single F-for-O substitution in an amorphous oxide with cation composition In:Ga:Zn = 3:1:1, at an O site originally bonded to Ga at 2.00 Å, In at 2.19 Å, In at 2.32 Å, In at 2.34 Å, Fermi level at the conduction band minimum, against ½F2 and ½O2 / HSE06 (relaxed in HSE06) (remark: a learned potential made the glass; not checked against measurements; one site in one model) / formation energy at charge +1: -1.17 eV / formation energy at charge -1: 0.20 eV
silicon (Si) [Fd-3m], vacant Si site at the Shockley partial with a 90° angle between line and Burgers vector, Burgers vector 1/6⟨112⟩, line along ⟨110⟩, glide plane (111), core structure: glide set, with the single-period reconstruction, one defect per 15.4 Å of line / r²SCAN / relaxation volume in the bulk, charge state 0: -21.2 Å^3
NbRh3 [P63/mmc] / GGA-PBEsol (remark: not checked against measurements) / total Fermi surface area, summed over both spins: 33.4 Å⁻² / Fermi velocity averaged over the Fermi surface: 5.39 ×10⁵ m/s / DOS at EF: 0.592 states/(eV atom)
polar orthorhombic (Pca21) ZrO2 with Ba on 3.12% of the cation sites and compensating vacancies on 1.56% of the O sites, (111) film at +1% biaxial strain, one quasi-random Zr31BaO63 cell / GGA-PBEsol (remark: not checked against measurements) / lattice parameter a: 5.298 Å / cell parameter b: 5.073 Å / c-axis length: 5.111 Å